First-principles data

According to optB88-vdW//r2SCAN+rVV10, the reaction [C6H6N]* + Ru(EtCp)(NC4H4) → EtCp* + [C6H6N]Ru(NC4H4) (Ru(EtCp)(NC4H4) = (ethylcyclopentadienyl)(pyrrolyl)ruthenium) at a full inhibitor layer of aniline (bound by aniline → C6H6N* + ½ H2; 5.4 per nm²) on clean copper (111) surface (A = 1.48 nm² per cell) (remark: not checked against measurements; a surface atom is drawn up, over an unknown barrier) has a ΔE$_{rxn}$ (separated reactants → separated products) of 3.93 eV.

According to transition-state theory on r2SCAN+rVV10, the reaction MoO2Cl2 → MoOCl2* + O* at a full inhibitor layer of CF3C2H4SH (bound by CF3C2H4SH → C3H4SF3* + ½ H2; 5.9 per nm²) on clean molybdenum (110) surface (1.54 nm² surface unit cell, gas-phase pressure of 10 Pa) (remark: not checked against measurements; from a constrained structure, not a true saddle; the top may be a constrained point on the way into the layer; with estimated vibrations) has a log10(A / s⁻¹) for the reaction from the adsorbed state at 400 °C of 11.8 and a log10 of the first-order rate constant for reaction of the adsorbed species, in s⁻¹, at 400 °C of -17.2.

At the rev-vdW-DF2//r2SCAN+rVV10 level, the reaction [C6H5N]H* + HfCl4 → [C6H5N]HfCl3* + HCl at a full inhibitor layer of aniline (bound by aniline → C6H6N* + H*; 1.7 per nm²), less one molecule per cell, on bare amorphous HfO2 (1.19 nm² cell) (remark: not checked against measurements; from a constrained structure, not a true saddle; one patch of a glass that a learned potential made; the reference layer relaxed to a lower form; the true top may be higher) shows a transition-state energy relative to the separated reactants of -0.81 eV and a reaction barrier from the adsorbed state of 1.76 eV.

According to transition-state theory on optB88-vdW//r2SCAN+rVV10, dichlorobis(cyclopentadienyl)hafnium adsorbed on a full inhibitor layer of aniline (bound by aniline → C6H6N* + ½ H2; 2.7 per nm²), less one molecule per cell, on clean tungsten (110) surface (1.48 nm² surface unit cell, gas-phase pressure of 10 Pa) (remark: not checked against measurements; with estimated vibrations) has a lg θ$_{eq}$ for molecular adsorption at 250 °C, with no reactions considered of -3.3.

At the rev-vdW-DF2//r2SCAN+rVV10 level, the reaction [C6H5O]* + HfCl4 → Cl* + [C6H5O]HfCl3 at a full inhibitor layer of phenol (bound by phenol → C6H5O* + H*; 1.7 per nm²) on amorphous Si$_3$N$_4$ surface with 4.3 NH$_2$ nm⁻² and 4.3 NH nm⁻² (A = 1.16 nm² per cell) (remark: not checked against measurements; its edge-sharing tetrahedra may be unusually reactive; one patch of a glass that a learned potential made; the slab has a lower form) shows a transition-state energy relative to the separated reactants of 0.24 eV, a reaction barrier from the adsorbed state of 1.94 eV, a reaction energy to the adsorbed products, relative to the separated reactants of -0.57 eV and a ΔE$_{rxn}$ (separated reactants → separated products) of 0.33 eV.

According to transition-state theory on optB88-vdW//r2SCAN+rVV10, the reaction Hf(MeCp)2Me(OMe) → Hf(MeCp)2Me* + OMe* (Hf(MeCp)2Me(OMe) = methoxo(methyl)bis(methylcyclopentadienyl)hafnium) on bare (001) face of TiSi$_2$ in the C54 structure (Strukturbericht notation) (1.57 nm² surface unit cell, gas-phase pressure of 10 Pa) (remark: r2SCAN+rVV10 missed its lab check on sticking probabilities; a lower, reacted state exists; the saddle may be that of another motion; the slab has a lower form) has a log10 of the first-order rate constant for reaction of the adsorbed species, in s⁻¹, at 250 °C of 10.4.

According to rev-vdW-DF2//r2SCAN+rVV10, the reaction Hf(OtBu)4 → Hf(OtBu)3* + OtBu* (Hf(OtBu)4 = tetrakis(tert-butoxo)hafnium) on pristine (100) surface of TiN (A = 1.78 nm² per cell) (remark: not checked against measurements) has a reaction energy to the adsorbed products, relative to the separated reactants of -2.04 eV.

At the optB88-vdW//r2SCAN+rVV10 level, the reaction C3H8ClSi* + H2O → SiMe3Cl + OH* at a full inhibitor layer of chlorotrimethylsilane (bound by SiMe3Cl → SiC3H8Cl* + ½ H2; 2.5 per nm²) on clean ruthenium (0001) surface (A = 1.57 nm² per cell) (remark: r2SCAN+rVV10 missed its lab check on layers' densities and losses; some of the layer's molecules broke further as it was packed) shows a reaction energy between isolated reactants and isolated products, surface annealed of -0.47 eV.